Relaxed structures from a DFT study of interstitial Pd in MgZnO2 (Pmc21)

They can include metastable forms and reference structures, such as a clean host or a free molecule. Learned potentials proposed many of the starting structures, and made any amorphous part.

A periodic cell (Mg16O32PdZn16, charge +1, atomic moments summing to 0.9 μB), relaxed in r2SCAN:
65
Lattice="-6.5291 5.614 5.1527 -6.5291 5.614 -5.1527 -6.5291 -5.614 5.1527" pbc="T T T"
Mg -6.462 4.707 -2.564
O -8.14 3.82 -2.145
O -4.868 3.76 -1.988
O -9.78 6.552 -2.005
Mg -6.355 0.872 -0.445
Mg -9.806 0.934 -0.195
O -8.098 1.859 -0.145
Zn -8.144 3.82 -0.125
Mg -13.015 0.987 0.004
Mg -3.244 0.985 0.006
Zn -11.366 3.734 -0.009
Zn -4.913 3.72 -0.009
Mg -9.769 6.589 -0.046
Zn -11.386 9.385 -0.024
Mg -13.019 6.534 0.227
O -4.936 1.824 0.538
O -13.039 4.595 0.547
O -11.363 7.517 0.539
O -11.345 1.85 0.581
O -9.746 4.712 0.58
O -6.534 4.701 0.587
O -12.959 10.364 0.635
Pd -7.414 1.427 1.708
Mg -13.044 4.534 2.478
Zn -11.316 7.56 2.483
Mg -6.485 -0.983 2.616
Mg -9.771 -0.91 2.578
Mg -3.288 -0.92 2.564
Zn -14.679 1.866 2.563
Zn -11.432 1.857 2.567
Zn -4.886 1.86 2.584
Mg -16.303 4.544 2.59
Mg -9.796 4.72 2.553
Mg -6.531 4.654 2.571
Zn -14.708 7.522 2.616
O -13.003 6.488 2.775
O -16.361 6.479 2.944
O -8.15 -1.86 3.118
O -4.857 -1.882 3.17
O -13.059 0.946 3.18
O -14.653 3.734 3.203
O -11.387 3.747 3.154
O -4.913 3.734 3.152
O -9.799 6.561 3.194
O -8.182 3.902 3.308
O -9.973 0.844 3.448
O -6.426 0.849 3.4
Zn -8.597 2.102 3.622
Zn -8.158 -1.903 5.093
Mg -13.083 0.972 5.139
Zn -11.417 3.744 5.145
Zn -14.665 3.765 5.192
Zn -8.119 3.95 5.38
Mg -9.924 0.84 5.491
O -8.223 1.907 5.634
O -8.131 -3.767 5.737
O -14.694 1.879 5.743
O -16.293 4.755 5.739
O -13.037 4.783 5.735
O -9.787 -1.059 5.799
O -11.511 1.906 5.774
O -9.839 4.74 5.764
Zn -14.687 1.864 7.724
Zn -11.503 1.884 7.738
O -13.074 0.907 8.349

A periodic cell (Mg16O32PdZn16, charge +1, atomic moments summing to 0.9 μB), relaxed in r2SCAN with forces of up to 0.24 eV/Å left:
65
Lattice="-6.5291 5.614 5.1527 -6.5291 5.614 -5.1527 -6.5291 -5.614 5.1527" pbc="T T T"
Mg -6.519 4.634 -2.551
O -4.927 3.487 -2.074
O -8.169 3.775 -1.97
O -9.768 6.511 -1.994
Zn -11.516 9.391 -0.117
Mg -3.239 0.965 -0.043
Zn -11.411 3.748 -0.005
Zn -8.164 3.743 0.006
Zn -4.87 3.75 -0.01
Mg -9.755 6.514 -0.045
Mg -12.995 6.615 -0.003
Mg -12.998 0.947 0.07
Mg -9.771 0.899 0.071
Mg -6.535 0.939 0.052
O -4.877 1.861 0.538
O -13.062 4.722 0.533
O -6.508 4.724 0.541
O -11.384 1.879 0.629
O -8.148 1.868 0.61
O -9.785 4.689 0.619
O -13.041 10.311 0.642
O -11.3 7.526 0.668
Mg -3.269 -0.963 2.543
Zn -14.703 1.838 2.499
Zn -4.855 1.82 2.524
Mg -13.115 4.632 2.489
Mg -6.446 4.649 2.506
Mg -6.59 -0.968 2.61
Zn -11.477 2.012 2.596
Zn -8.027 1.991 2.574
Mg -16.311 4.66 2.592
Mg -9.767 4.657 2.585
Zn -11.589 7.179 2.639
Zn -14.71 7.515 2.643
O -8.194 -2.015 3.096
Pd -10.398 -0.325 3.108
O -14.692 3.701 3.099
O -4.871 3.696 3.097
O -9.756 6.595 3.111
O -4.907 -1.83 3.171
O -13.07 0.944 3.184
O -6.49 0.928 3.184
O -11.468 3.885 3.169
O -8.079 3.878 3.164
O -13.183 6.426 3.248
O -16.305 6.52 3.222
O -9.704 1.54 3.394
Zn -14.562 3.791 5.028
Zn -8.191 -1.835 5.076
Zn -8.14 3.769 5.14
Mg -13.07 1.009 5.159
Zn -11.419 3.769 5.152
Mg -9.742 1.094 5.315
O -8.134 -3.738 5.675
O -16.31 4.572 5.65
O -9.778 4.714 5.724
O -9.781 -0.86 5.759
O -14.758 1.933 5.846
O -11.456 1.908 5.804
O -8.053 1.92 5.824
O -13.043 4.698 5.8
Mg -16.27 3.152 7.025
Zn -11.357 1.914 7.781
Zn -14.443 1.675 7.86
O -12.874 0.826 8.414

A periodic cell (Mg16O32PdZn16), relaxed in r2SCAN with forces of up to 0.26 eV/Å left:
65
Lattice="-6.5291 5.614 5.1527 -6.5291 5.614 -5.1527 -6.5291 -5.614 5.1527" pbc="T T T"
Mg -6.619 4.686 -2.543
O -5.011 3.679 -2.169
O -8.213 3.732 -2.003
O -9.809 6.534 -2.004
Zn -11.361 3.743 -0.058
Zn -4.96 3.699 -0.114
Mg -6.539 0.963 -0.042
Mg -3.269 0.966 0.007
Zn -8.151 3.753 -0.034
Mg -9.801 6.532 -0.036
Zn -11.601 9.228 0.314
Mg -9.79 1.109 0.457
O -12.986 4.664 0.547
O -11.532 1.921 0.627
O -8.057 1.93 0.644
O -4.914 1.862 0.573
O -9.767 4.678 0.604
O -6.51 4.68 0.596
O -11.433 7.349 0.626
O -13.136 10.336 0.666
Mg -6.467 -0.894 2.533
Zn -14.743 1.898 2.53
Mg -13.165 4.654 2.537
Mg -3.277 -0.948 2.551
Zn -11.58 1.95 2.584
Zn -8.04 1.964 2.606
Zn -4.864 1.969 2.573
Mg -6.517 4.644 2.57
Mg -9.835 4.655 2.571
Zn -14.809 7.42 2.583
Zn -11.471 7.38 2.603
Mg -9.828 -0.957 2.749
O -8.082 -1.908 2.943
O -9.809 1.07 2.866
O -4.894 -1.855 3.122
O -13.126 0.942 3.22
O -6.499 0.938 3.198
O -11.502 3.81 3.167
O -8.184 3.818 3.189
O -13.137 6.507 3.155
O -9.806 6.519 3.196
O -14.779 3.76 3.336
O -5.042 3.72 3.438
O -16.37 6.702 3.555
Mg -16.503 4.783 3.719
O -9.883 -0.832 4.803
Zn -7.878 -2.029 4.869
Mg -9.803 1.079 4.923
Mg -6.492 -4.714 5.102
Zn -11.44 3.768 5.143
Mg -13.038 0.942 5.183
Mg -6.563 0.924 5.162
Zn -8.197 3.78 5.171
Zn -14.646 3.692 5.406
O -8.109 -3.824 5.672
O -14.701 1.795 5.737
O -11.401 1.879 5.722
O -8.199 1.879 5.715
O -16.376 4.696 5.741
O -13.051 4.73 5.739
O -9.83 4.713 5.747
Pd -9.266 -1.299 6.676
Zn -14.694 1.769 7.712
Zn -11.36 1.86 7.73
O -13.017 0.905 8.288

A periodic cell (Mg16O32PdZn16), relaxed in r2SCAN with forces of up to 0.51 eV/Å left:
65
Lattice="-6.5291 5.614 5.1527 -6.5291 5.614 -5.1527 -6.5291 -5.614 5.1527" pbc="T T T"
Mg -6.495 4.628 -2.626
O -8.136 3.739 -2.064
O -4.877 3.746 -1.989
O -9.797 6.552 -2.043
Zn -8.173 3.709 -0.099
Mg -9.859 6.582 -0.098
Mg -13.029 0.938 0.008
Mg -9.777 0.93 0.023
Mg -6.556 1.018 -0.018
Mg -3.175 1.079 -0.021
Zn -11.401 3.724 0.044
Zn -4.886 3.754 -0.008
Mg -13.055 6.589 0.043
Zn -11.409 9.329 -0.049
O -9.752 4.73 0.448
O -4.878 1.848 0.541
O -11.405 1.842 0.588
O -8.188 1.9 0.58
O -6.566 4.593 0.587
O -13.03 4.718 0.595
O -11.43 7.477 0.6
O -12.985 10.297 0.579
O -6.919 -0.67 0.787
Mg -9.627 4.758 2.356
Zn -4.904 1.87 2.52
Mg -6.493 4.657 2.549
Mg -9.77 -0.972 2.562
Mg -3.253 -0.952 2.554
Zn -11.408 1.829 2.573
Zn -14.673 1.865 2.564
Zn -8.144 1.87 2.552
Mg -13.025 4.651 2.565
Zn -14.69 7.463 2.569
Zn -11.396 7.481 2.583
Mg -6.546 -0.887 2.716
O -11.264 3.804 2.877
O -13.049 0.882 3.128
O -4.872 3.744 3.125
O -14.674 3.756 3.127
O -8.143 3.763 3.14
O -8.167 -1.874 3.21
O -4.866 -1.836 3.227
O -9.764 0.907 3.166
O -6.513 0.992 3.244
O -16.29 6.514 3.21
O -13.038 6.522 3.166
O -9.761 6.534 3.17
Zn -10.78 4.035 4.678
Mg -13.142 0.805 5.083
Mg -9.754 0.869 5.13
Zn -14.821 3.722 5.092
Zn -8.015 3.715 5.117
Zn -8.115 -1.863 5.178
O -14.772 1.78 5.715
O -8.178 1.86 5.732
O -8.077 -3.716 5.751
O -9.761 -0.978 5.752
O -11.436 1.422 5.822
Pd -12.486 3.157 5.832
O -16.383 4.679 5.756
O -9.511 4.849 5.757
Mg -9.78 -0.95 7.705
Zn -14.639 1.896 7.696
Zn -11.405 1.849 7.812
O -13.067 0.89 8.355

A periodic cell (Mg40O80PdZn40, charge +2, atomic moments summing to 1.9 μB), relaxed in r2SCAN:
161
Lattice="13.0582 0 0 6.5291 5.614 -10.3053 6.5291 11.228 5.1527" pbc="T T T"
Pd 19.752 8.3 -8.561
Mg 6.535 4.652 -7.763
Mg 9.807 4.637 -7.742
Mg 16.302 4.608 -7.737
Mg 13.053 4.656 -7.736
Zn 11.452 7.5 -7.733
Zn 14.626 7.501 -7.735
Mg 9.803 10.288 -7.734
Mg 13.06 10.282 -7.728
Mg 16.324 10.288 -7.734
Zn 17.723 7.404 -7.519
Mg 19.577 10.546 -7.539
O 18.017 9.353 -7.176
O 6.509 6.548 -7.077
O 13.046 6.528 -7.124
O 16.191 6.459 -7.063
O 11.417 9.371 -7.137
O 14.705 9.372 -7.144
O 21.18 9.39 -7.117
O 16.336 12.15 -7.14
O 22.843 12.149 -7.127
O 13.064 12.15 -7.14
O 9.927 6.457 -6.992
O 19.586 12.352 -7.042
Zn 8.333 7.411 -6.931
Zn 4.896 3.713 -5.171
Zn 8.166 3.72 -5.157
Zn 11.433 3.717 -5.183
Zn 14.68 3.737 -5.164
Mg 13.069 6.576 -5.162
Mg 13.065 12.196 -5.164
Mg 16.317 12.21 -5.161
Mg 22.869 12.21 -5.151
Zn 14.702 14.972 -5.185
Zn 17.944 15.017 -5.158
Zn 21.23 15.009 -5.151
Zn 24.482 14.96 -5.179
Mg 16.259 6.539 -5.089
Zn 11.456 9.362 -5.145
Zn 14.68 9.365 -5.146
Zn 17.939 9.373 -5.116
Mg 19.584 12.299 -5.07
Mg 6.473 6.52 -5.043
Mg 9.926 6.483 -4.99
Zn 8.172 9.446 -5.017
O 8.193 7.457 -4.714
O 13.046 4.703 -4.582
O 16.328 4.67 -4.564
O 17.913 7.48 -4.604
O 16.323 10.325 -4.58
O 19.569 10.363 -4.593
O 11.441 13.098 -4.568
O 14.688 13.106 -4.576
O 17.92 13.139 -4.556
O 21.257 13.128 -4.553
O 13.061 15.912 -4.572
O 19.589 15.945 -4.554
O 16.302 15.958 -4.55
O 9.805 4.624 -4.502
O 6.528 4.659 -4.537
O 11.482 7.5 -4.508
O 14.669 7.493 -4.538
O 9.821 10.328 -4.55
O 13.067 10.329 -4.548
O 22.879 15.944 -4.547
Zn 4.904 1.87 -2.583
Zn 8.17 1.863 -2.576
Zn 11.419 1.864 -2.649
Zn 14.694 1.857 -2.62
Mg 6.533 4.617 -2.569
Mg 9.799 4.611 -2.551
Mg 13.055 4.665 -2.63
Mg 16.345 4.652 -2.612
Zn 8.181 7.463 -2.597
Zn 14.675 7.489 -2.554
Zn 17.931 7.484 -2.58
Mg 9.831 10.288 -2.567
Mg 13.069 10.29 -2.573
Mg 16.303 10.284 -2.597
Mg 19.574 10.284 -2.584
Zn 11.446 13.105 -2.578
Zn 14.686 13.118 -2.587
Zn 17.938 13.097 -2.57
Zn 21.234 13.096 -2.564
Zn 11.474 7.495 -2.523
O 14.688 3.765 -2.077
O 6.536 6.527 -2.052
O 8.171 9.352 -2.084
O 8.166 3.742 -1.965
O 11.458 3.734 -1.986
O 4.892 3.751 -1.976
O 9.806 6.513 -2.02
O 16.318 6.518 -1.988
O 11.447 9.372 -1.975
O 14.69 9.366 -1.986
O 17.941 9.365 -2.043
O 16.307 12.146 -1.993
O 19.587 12.147 -2.01
O 9.812 12.154 -1.981
O 13.069 12.158 -1.971
O 11.434 15 -1.999
O 14.691 15.007 -1.987
O 17.958 14.974 -2.002
O 21.201 14.971 -1.992
O 13.071 6.496 -1.927
Mg 13.044 0.831 -0.204
Zn 14.81 3.815 -0.153
Zn 11.382 3.775 -0.051
Zn 8.183 9.339 -0.063
Mg 3.262 0.969 -0.02
Mg 6.529 0.973 0.001
Mg 9.795 0.957 0
Zn 4.915 3.75 0.001
Zn 8.154 3.75 0.009
Mg 6.534 6.57 -0.047
Mg 9.802 6.577 -0.026
Mg 13.078 6.58 0.027
Mg 16.333 6.589 -0.011
Zn 11.445 9.364 0.014
Zn 14.695 9.366 0.005
Zn 17.938 9.352 -0.045
Mg 9.803 12.182 -0.013
Mg 13.066 12.177 0
Mg 16.314 12.173 -0.027
Mg 19.593 12.168 -0.031
O 1.568 1.888 0.349
O 8.166 7.465 0.545
O 19.599 10.275 0.504
O 17.955 13.07 0.538
O 11.489 1.844 0.622
O 4.883 1.874 0.6
O 8.179 1.872 0.598
O 3.277 4.716 0.608
O 6.534 4.712 0.602
O 9.809 4.703 0.599
O 11.434 7.461 0.588
O 14.704 7.475 0.602
O 17.971 7.475 0.558
O 9.788 10.3 0.568
O 13.068 10.308 0.615
O 16.335 10.308 0.592
O 11.432 13.076 0.587
O 14.697 13.075 0.594
O 21.221 13.081 0.551
O 13.088 4.675 0.704
Zn 8.161 7.479 2.546
Mg 6.532 10.215 2.47
Mg 9.777 10.298 2.544
Zn 4.899 7.474 2.556
Zn 11.387 7.572 2.576
Zn 14.734 7.571 2.588
Mg 13.064 10.304 2.586
Mg 16.348 10.302 2.563
O 19.572 12.098 3.025
O 8.162 9.361 3.13
O 17.963 9.358 3.136
O 11.409 9.432 3.159
O 14.713 9.432 3.17
O 9.789 12.162 3.161
O 13.064 12.171 3.19
O 16.349 12.169 3.193

A periodic cell (Mg40O80PdZn40), relaxed in r2SCAN with forces of up to 0.26 eV/Å left:
161
Lattice="13.0582 0 0 6.5291 5.614 -10.3053 6.5291 11.228 5.1527" pbc="T T T"
Zn 14.688 7.184 -8.066
O 14.686 9.363 -7.939
Mg 13.008 10.295 -7.861
Mg 16.367 10.292 -7.857
Mg 13.046 4.577 -7.81
Mg 16.335 4.575 -7.813
Zn 11.447 7.487 -7.765
Zn 17.927 7.484 -7.768
Mg 6.521 4.674 -7.742
Mg 9.801 4.673 -7.737
Zn 8.157 7.483 -7.726
Mg 9.794 10.249 -7.719
Mg 19.582 10.247 -7.721
O 13.035 6.431 -7.235
O 16.343 6.429 -7.236
O 6.511 6.545 -7.145
O 9.806 6.546 -7.146
O 11.44 9.365 -7.148
O 17.937 9.363 -7.147
O 21.217 9.363 -7.147
O 13.063 12.113 -7.099
O 16.317 12.111 -7.097
O 19.583 12.134 -7.147
O 22.855 12.134 -7.144
Pd 14.688 8.584 -6.099
Zn 4.897 3.764 -5.17
Zn 11.435 3.763 -5.169
Zn 14.695 3.758 -5.2
Mg 6.519 6.584 -5.168
Mg 9.807 6.584 -5.169
Mg 13.061 6.566 -5.234
Mg 16.323 6.567 -5.236
Zn 8.163 9.363 -5.16
Zn 11.518 9.367 -5.155
Zn 17.872 9.368 -5.151
Mg 9.805 12.168 -5.167
Mg 19.58 12.168 -5.169
Zn 21.217 14.947 -5.237
Zn 17.942 14.976 -5.187
Zn 24.496 14.973 -5.194
Zn 8.163 3.79 -5.146
Mg 13.043 12.206 -5.129
Mg 16.342 12.206 -5.126
Zn 14.691 14.956 -5.134
O 9.809 4.714 -4.551
O 13.072 4.711 -4.588
O 16.316 4.711 -4.589
O 8.163 7.476 -4.604
O 11.451 7.478 -4.591
O 17.933 7.479 -4.59
O 9.813 10.293 -4.582
O 19.573 10.294 -4.58
O 11.411 13.116 -4.575
O 17.975 13.116 -4.575
O 21.221 13.073 -4.612
O 13.058 15.923 -4.568
O 16.322 15.924 -4.563
O 19.594 15.9 -4.63
O 22.845 15.897 -4.633
O 6.519 4.714 -4.548
O 14.692 13.076 -4.524
O 14.693 7.369 -4.425
Zn 14.691 9.791 -4.16
O 12.893 10.469 -4.244
O 16.49 10.467 -4.244
Zn 4.849 1.882 -2.599
Zn 11.477 1.881 -2.602
Zn 14.695 1.892 -2.599
Mg 6.534 4.66 -2.561
Mg 9.789 4.66 -2.564
Mg 13.067 4.678 -2.62
Mg 16.315 4.681 -2.622
Zn 8.164 7.491 -2.625
Zn 11.434 7.484 -2.611
Zn 17.95 7.485 -2.609
Mg 9.788 10.256 -2.616
Mg 19.597 10.256 -2.614
Zn 11.441 13.099 -2.58
Zn 17.951 13.1 -2.581
Zn 21.221 13.063 -2.623
Zn 8.166 1.907 -2.51
Zn 14.688 7.429 -2.47
Zn 14.691 13.13 -2.527
Mg 12.919 10.367 -2.275
Mg 16.463 10.365 -2.274
O 14.69 9.429 -2.065
O 4.871 3.758 -2.041
O 11.451 3.757 -2.042
O 14.692 3.773 -2.006
O 6.533 6.553 -2.028
O 9.793 6.552 -2.028
O 8.164 9.367 -2.006
O 9.8 12.128 -2.007
O 19.586 12.126 -2.004
O 21.22 14.94 -2.045
O 11.435 14.974 -2.008
O 14.689 15.028 -1.989
O 17.947 14.974 -2.006
O 8.162 3.771 -1.949
O 13.037 6.529 -1.938
O 16.344 6.531 -1.939
O 11.349 9.325 -1.914
O 18.034 9.326 -1.913
O 13.06 12.246 -1.851
O 16.327 12.246 -1.855
Mg 6.476 0.912 -0.128
Mg 9.843 0.91 -0.128
Zn 4.858 3.734 -0.061
Zn 11.457 3.735 -0.061
Mg 6.53 6.603 -0.07
Mg 9.794 6.601 -0.07
Mg 3.248 0.958 0.001
Mg 13.072 0.959 -0.003
Zn 14.689 3.747 -0.01
Mg 13.036 6.546 0.027
Mg 16.345 6.547 0.025
Zn 14.688 9.346 0.01
Zn 8.164 9.368 -0.022
Mg 9.783 12.189 -0.033
Mg 19.604 12.188 -0.031
Zn 8.158 3.76 0.108
Zn 11.356 9.335 0.062
Zn 18.026 9.334 0.064
Mg 13.06 12.26 0.108
Mg 16.325 12.259 0.104
O 8.16 1.753 0.326
O 4.897 1.854 0.54
O 11.422 1.853 0.539
O 6.441 4.749 0.471
O 9.877 4.748 0.474
O 13.05 10.313 0.508
O 16.33 10.312 0.507
O 1.63 1.868 0.587
O 3.253 4.682 0.616
O 13.065 4.68 0.614
O 8.163 7.482 0.578
O 11.416 7.466 0.61
O 14.691 7.472 0.551
O 17.966 7.465 0.61
O 9.766 10.336 0.625
O 19.618 10.334 0.623
O 11.382 13.113 0.576
O 18.004 13.111 0.575
O 21.223 13.106 0.562
O 14.693 13.152 0.644
Mg 13.045 10.247 2.502
Mg 16.334 10.247 2.501
Zn 8.162 7.449 2.568
Zn 14.692 7.446 2.562
Zn 4.918 7.461 2.592
Zn 11.402 7.46 2.591
Mg 6.555 10.273 2.587
Mg 9.769 10.272 2.589
O 11.418 9.361 3.122
O 14.69 9.355 3.071
O 17.963 9.362 3.117
O 13.024 12.118 3.059
O 16.361 12.117 3.059
O 8.162 9.331 3.181
O 9.773 12.141 3.184
O 19.613 12.143 3.181

A periodic cell (Mg40O80PdZn40, charge +1, atomic moments summing to 0.9 μB), relaxed in r2SCAN:
161
Lattice="13.0582 0 0 6.5291 5.614 -10.3053 6.5291 11.228 5.1527" pbc="T T T"
Mg 9.799 4.649 -7.76
Mg 13.058 4.675 -7.755
Mg 16.318 4.652 -7.759
Zn 11.441 7.489 -7.756
Zn 14.683 7.487 -7.754
Mg 19.589 10.27 -7.758
Mg 6.529 4.684 -7.712
Zn 8.153 7.484 -7.72
Zn 17.963 7.488 -7.723
Mg 9.841 10.254 -7.735
Mg 16.281 10.255 -7.737
O 9.81 6.526 -7.19
O 16.313 6.526 -7.187
O 17.946 9.391 -7.177
O 21.233 9.39 -7.179
O 19.584 12.14 -7.154
O 13.061 6.542 -7.124
O 6.529 6.55 -7.09
O 16.299 12.134 -7.139
O 22.865 12.134 -7.137
O 11.367 9.297 -6.96
O 14.76 9.295 -6.959
O 13.05 12.122 -6.869
Mg 13.066 10.094 -6.565
Zn 11.436 3.72 -5.184
Zn 14.681 3.717 -5.185
Mg 9.807 6.52 -5.234
Mg 13.061 6.526 -5.153
Mg 16.315 6.522 -5.232
Zn 8.138 9.39 -5.208
Zn 17.981 9.39 -5.205
Mg 16.335 12.21 -5.161
Mg 19.586 12.193 -5.18
Mg 22.836 12.209 -5.159
Zn 14.692 14.997 -5.157
Zn 17.971 14.988 -5.182
Zn 21.205 14.989 -5.178
Zn 24.48 15.004 -5.154
Zn 4.916 3.743 -5.135
Zn 8.144 3.741 -5.134
Mg 6.532 6.571 -5.078
Zn 11.206 9.235 -4.939
Zn 14.918 9.234 -4.938
Mg 13.054 12.264 -4.857
O 8.226 7.506 -4.678
O 17.897 7.506 -4.674
O 9.808 4.679 -4.602
O 13.06 4.666 -4.551
O 16.309 4.679 -4.604
O 13.062 10.239 -4.603
O 19.589 10.325 -4.559
O 17.968 13.107 -4.59
O 21.204 13.107 -4.591
O 16.336 15.931 -4.582
O 22.837 15.938 -4.58
O 19.587 15.955 -4.573
O 6.53 4.682 -4.535
O 11.42 7.382 -4.519
O 14.702 7.382 -4.517
O 9.728 10.36 -4.49
O 16.393 10.361 -4.488
O 11.369 13.133 -4.529
O 14.741 13.129 -4.529
O 13.059 15.933 -4.545
Zn 4.902 1.815 -2.656
Zn 8.16 1.818 -2.654
Zn 8.27 7.532 -2.72
Zn 17.857 7.527 -2.716
Zn 11.428 1.871 -2.565
Zn 14.694 1.869 -2.564
Mg 9.819 4.645 -2.643
Mg 13.059 4.632 -2.579
Mg 16.296 4.645 -2.645
Mg 13.06 10.21 -2.595
Mg 19.589 10.265 -2.589
Zn 17.98 13.106 -2.601
Zn 21.195 13.108 -2.604
Mg 6.528 4.653 -2.512
Zn 11.421 7.417 -2.529
Zn 14.7 7.418 -2.526
Mg 9.763 10.3 -2.524
Mg 16.358 10.3 -2.522
Zn 11.367 13.132 -2.535
Zn 14.744 13.133 -2.535
O 6.535 6.652 -2.365
O 4.839 3.692 -2.137
O 8.216 3.695 -2.131
O 13.057 12.12 -2.121
O 11.425 3.754 -1.987
O 14.692 3.753 -1.985
O 9.768 6.501 -1.973
O 13.06 6.503 -1.954
O 16.353 6.5 -1.972
O 11.405 9.338 -2.038
O 14.715 9.34 -2.037
O 17.968 9.349 -1.972
O 8.152 9.352 -1.974
O 19.588 12.132 -1.979
O 9.758 12.16 -1.956
O 16.355 12.161 -1.956
O 11.424 15.003 -1.988
O 14.692 15.004 -1.986
O 17.966 14.982 -2.017
O 21.21 14.983 -2.019
Mg 6.545 6.853 -0.467
O 6.524 4.791 -0.256
Zn 4.838 3.708 -0.159
Zn 8.215 3.717 -0.152
Mg 13.059 12.156 -0.107
Mg 3.273 0.967 -0.008
Mg 6.531 0.973 -0.048
Mg 9.787 0.974 -0.009
Mg 13.06 0.969 0.006
Zn 11.423 3.747 -0.001
Zn 14.699 3.745 0.002
Mg 9.764 6.547 -0.002
Mg 16.363 6.547 -0.002
Mg 13.062 6.555 0.014
Zn 11.416 9.332 -0.025
Zn 14.706 9.336 -0.024
Zn 8.168 9.392 0.015
Zn 17.957 9.388 0.016
Mg 9.78 12.188 0.008
Mg 16.34 12.188 0.008
Mg 19.589 12.189 -0.006
O 13.06 10.289 0.527
O 11.444 13.053 0.508
O 14.675 13.052 0.51
O 1.64 1.866 0.587
O 4.914 1.896 0.568
O 8.146 1.9 0.569
O 11.422 1.868 0.585
O 3.303 4.679 0.601
O 9.758 4.679 0.599
O 13.061 4.688 0.588
O 8.117 7.481 0.554
O 11.407 7.453 0.564
O 14.718 7.454 0.563
O 18.019 7.472 0.558
O 9.805 10.305 0.592
O 16.321 10.303 0.592
O 19.59 10.318 0.608
O 17.964 13.083 0.596
O 21.214 13.082 0.597
Pd 6.481 5.526 1.597
Mg 13.058 10.256 2.517
Zn 4.886 7.493 2.604
Zn 8.154 7.483 2.589
Zn 11.415 7.468 2.563
Zn 14.691 7.468 2.562
Mg 6.53 10.289 2.579
Mg 9.795 10.263 2.574
Mg 16.319 10.268 2.574
O 8.152 9.351 3.147
O 11.432 9.352 3.129
O 14.685 9.352 3.129
O 17.962 9.359 3.15
O 13.06 12.119 3.137
O 9.796 12.13 3.166
O 16.323 12.134 3.166
O 19.589 12.148 3.189
